Simulation summary

crystal & space group & case & functional & result \\
\hline
hafnium zirconate & P$\bar{4}$m2 & - & HSE06@PBE & theoretical E$_{g}$ 6.27 eV \\
NbW$_{3}$ & P2/m & - & SevenNet-0 (machine-learned potential) & cell volume per atom 16.6 Å^3/atom \\
CoNi$_{2}$Cu$_{2}$ & R3m & at 5 GPa & PBEsol & (V − V$_{0}$)/V$_{0}$ -2.289 % \\
Ti$_{2}$CuAl & Cmmm & at 4 GPa & revTPSS & electronic density of states near the Fermi level (within about 0.2 eV) 1.005 states/eV per atom; average Fermi velocity 3.076 10⁵ m/s \\